{"formula": "InGaTe3", "sg": "P1", "case": "neutral Te vacancy (next to 2 Ga and 1 In), 30-atom cell, from the pure elements", "xc": "PBEsol", "E_f [eV]": 1.8}
{"formula": "Hf6NiTe2", "sg": "P31m", "case": "neutral hafnium vacancy (VHf) (11-fold site), 27-atom cell, chemical potentials of the pure elements", "xc": "r²SCAN", "E_f [eV]": 1.4}
{"formula": "ordered Ga0.25Al0.75Sb", "sg": "Pmm2", "case": "neutral antimony-on-aluminum antisite defect (SbAl) (site 2 of 2), 32-atom cell, chemical potentials of the pure elements", "xc": "r²SCAN", "E_f [eV]": 2.1}
{"formula": "Ti3GeO8", "sg": "P-4m2", "case": "neutral Ge vacancy, 48-atom cell, from the pure elements", "xc": "PBEsol", "E_f [eV]": 11.4}